First-principles data

compound  symmetry  functional  remark  Pugh ratio (K/G)  longitudinal sound velocity vL [km/s]  speed of sound (transverse waves) [km/s]  Debye velocity [km/s]  TD [K]  minimum phonon thermal conductivity [W/m-K]
Mg₂Au₈Al  Immm  r2SCAN meta-GGA  metallic, and in good metals electrons carry most of the heat  4.39  3.30  1.38  1.56  179  0.50
La₂NiN₂  I4/mmm  r2SCAN meta-GGA  metallic, and in good metals electrons carry most of the heat  2.18  5.18  2.76  3.09  357  0.90
ZrCuIn2  P4/mmm  r2SCAN meta-GGA  metallic, and in good metals electrons carry most of the heat  1.77  4.65  2.64  2.94  326  0.77
Sc8Ru2Pd  Imm2  r2SCAN meta-GGA  metallic, and in good metals electrons carry most of the heat  4.25  4.82  2.04  2.31  252  0.66
CaPdZn2  Cmcm  r2SCAN meta-GGA  metallic, and in good metals electrons carry most of the heat  3.00  3.81  1.83  2.06  231  0.59
Fe₂NiRuP₂  Pmc2₁  r2SCAN meta-GGA  metallic, and in good metals electrons carry most of the heat  2.38  6.49  3.37  3.77  499  1.5
ordered Ge₀.₅Si₀.₅  Pmma  r2SCAN meta-GGA  -  1.35  6.55  4.00  4.42  474  1.1
Mg₂Ni₃Ga₂  R-3m  r2SCAN meta-GGA  metallic, and in good metals electrons carry most of the heat  2.40  5.16  2.67  2.99  369  1.0
Ta₃V₂W₃  Immm  r2SCAN meta-GGA  metallic, and in good metals electrons carry most of the heat  2.58  4.69  2.37  2.66  314  0.82
Fe₂GaO₂(BO₃)  Pbam  r²SCAN+U  -  2.97  7.10  3.42  3.85  534  1.7
SrCo₂GeN  Cmcm  r2SCAN meta-GGA  metallic, and in good metals electrons carry most of the heat  1.51  5.54  3.28  3.64  442  1.1
spinel Li₂ZnMn₃O₈  -  r²SCAN+U  -  2.00  7.22  3.96  4.41  615  1.9
YSc₂Mg₉  R-3m  r2SCAN meta-GGA  metallic, and in good metals electrons carry most of the heat  1.53  6.05  3.58  3.96  409  0.88
Ca2CoSi2O7  P-421m  r²SCAN+U  -  2.83  6.54  3.21  3.60  458  1.3
Ag5Ga  C2/m  r2SCAN meta-GGA  metallic, and in good metals electrons carry most of the heat  4.83  3.59  1.45  1.64  189  0.54
KTcCl₃  C2/c  r²SCAN+rVV10  -  1.91  3.37  1.87  2.08  213  0.47
NiTeO₄  Imma  r²SCAN+U  -  1.67  5.34  3.08  3.42  432  1.2
Y₃AgAl₃  C2/m  r2SCAN meta-GGA  metallic, and in good metals electrons carry most of the heat  1.76  5.25  2.98  3.32  343  0.75
ErCu2Si2  I4/mmm  r2SCAN meta-GGA  metallic, and in good metals electrons carry most of the heat  1.60  5.56  3.25  3.60  432  1.1
Ca2P2S6  P21/c  r2SCAN meta-GGA  -  1.84  5.04  2.83  3.15  334  0.75
Ti₅RuZn₄  P4/mmm  r2SCAN meta-GGA  metallic, and in good metals electrons carry most of the heat  2.00  5.69  3.12  3.48  419  1.1
Zr₆MnAl₂  P-62m  r2SCAN meta-GGA  metallic, and in good metals electrons carry most of the heat  1.92  5.06  2.81  3.13  339  0.79
Y8Ge3AsTe4  R-3m  r²SCAN+rVV10  metallic, and in good metals electrons carry most of the heat  1.49  4.76  2.83  3.14  310  0.64
HfCoCu  Cmcm  r2SCAN meta-GGA  metallic, and in good metals electrons carry most of the heat  2.78  4.70  2.32  2.60  320  0.89
Ag₃AuZn  C2/m  r2SCAN meta-GGA  metallic, and in good metals electrons carry most of the heat  3.85  3.57  1.57  1.77  207  0.57
Ca₂Rh₃AlSi₄  P-4m2  r2SCAN meta-GGA  metallic, and in good metals electrons carry most of the heat  3.16  5.84  2.76  3.10  360  0.96
cubic GeS  Fm-3m  r2SCAN meta-GGA  -  1.26  5.62  3.49  3.85  425  0.96
Y₂RhAu  P4/mmm  r2SCAN meta-GGA  metallic, and in good metals electrons carry most of the heat  3.20  3.99  1.87  2.11  226  0.56
Zr₂AuGa₃  Cm  r2SCAN meta-GGA  metallic, and in good metals electrons carry most of the heat  2.25  4.76  2.51  2.81  320  0.80
Sr₄LaFe₄CrO₁₅  Cm  r²SCAN+U  -  1.72  6.94  3.97  4.41  579  1.6
HfNb5C6  C2/m  r2SCAN meta-GGA  metallic, and in good metals electrons carry most of the heat  1.43  8.20  4.93  5.45  721  2.0
CaLa₂CoSn  P4/mmm  r2SCAN meta-GGA  metallic, and in good metals electrons carry most of the heat  1.67  3.89  2.25  2.50  243  0.50